Within HSE06 hybrid DFT, monoclinic Sr3La3P3TeSe2 (Cm) (remark: doubtful: it includes the strain energy of another functional's geometry) is found to have a mixing enthalpy with respect to R3m SrLaPSe and R3m SrLaPTe of 8.470 meV atom⁻¹. trigonal Ga3NPSb (P3m1) was studied in mBEEF, where its formation energy per atom equals -0.03 eV per atom. rhombohedral In2Al5Sb7 (R3m) was studied in DFT-LDA, where its effective mass of electrons equals 0.05 m_0. hexagonal HfTiB4 (P6/mmm) was studied in r2SCAN meta-GGA, where its basal-plane ρe-ph at 300 K equals 5.315 μΩ cm, its phonon-limited electrical resistivity ρc at 300 K equals 7.719 μΩ cm, its λ equals 0.121 and its electronic mean free path ℓ at 300 K equals 40.20 nm. IrNi2InB (P4/mmm) was studied in HSE06 hybrid DFT, where its electronic DOS in a window of about ±0.2 eV centered on the Fermi energy equals 0.362 states/eV per atom. tetragonal Rb2ZnCl4 (I4/mmm) was studied in DFT (PBEsol) (remark: without LO-TO splitting), where its highest Γ-point phonon frequency equals 219 cm⁻¹. orthorhombic ZrIrPtNi (Pmmm) was studied in r2SCAN+rVV10 (remark: doubtful: the cells may be in different spin or electronic states, so their differences needn't come from the stated change), where its electronic DOS in a window of about ±0.2 eV centered on the Fermi energy equals 0.451 states/eV per atom and its average Fermi velocity equals 3.975 10⁵ m/s. orthorhombic RbAsH2 (Imm2) was studied in PBE0 (remark: without LO-TO splitting), where its highest Γ-point phonon frequency equals 2136 cm⁻¹. trigonal KNaAsH (P3m1) was studied in DFT (PBEsol), where its C13 equals 3.43 GPa, its C33 equals 28.93 GPa, its C44 equals 4.14 GPa, its νH equals 0.282, its longitudinal wave speed cL in a polycrystal equals 3.466 km s⁻¹ and its transverse sound velocity vt of the polycrystalline aggregate equals 1.908 km s⁻¹. Within DFT (PBEsol), tetragonal Zn4SeSPo2 (I-4) is found to have a θD from elastic constants of 218.9 K. Within r2SCAN meta-GGA, tetragonal Cu4MnSe4 (I-42m) (at 4 GPa) is found to have a lattice parameter a of 5.464 Å, a unit-cell parameter c of 11.10 Å, a theoretical density of 6.263 g/cm³, an average nearest-neighbor distance of 2.382 Å, a minimum first-shell distance around Mn of 2.448 Å and a longest Mn–X distance (X = first-shell neighbor) of 2.732 Å. rhombohedral CsRbBr2 (R-3m) (at 3 GPa) was studied in SG4, where its static dielectric constant ε0 equals 4.7. hexagonal NaBrF2 (P63/mmc) (at 8 GPa) was studied in HSE06 hybrid DFT, where its lowest Γ-point phonon frequency excluding acoustic modes (imaginary reported as negative) equals -67.32 cm⁻¹. Within DFT (PBEsol), cubic RuRhZnSn (F-43m) is found to have an electronic DOS in a window of about ±0.2 eV centered on the Fermi energy of 0.303 states/eV per atom, an average Fermi velocity of 7.427 10⁵ m/s, a νH of 0.301, a longitudinal wave speed cL in a polycrystal of 5.463 km s⁻¹, a transverse sound velocity vt of the polycrystalline aggregate of 2.915 km s⁻¹ and a θD from elastic constants of 395.9 K. rhombohedral VFe4AlSi2 (R-3m) was studied in HISS (remark: without LO-TO splitting), where its highest Γ-point phonon frequency equals 428 cm⁻¹. Within WC, monoclinic Li2Ga2SSe3 (C2) (remark: doubtful: it includes the strain energy of another functional's geometry) is found to have a formation energy per atom of -0.92 eV per atom.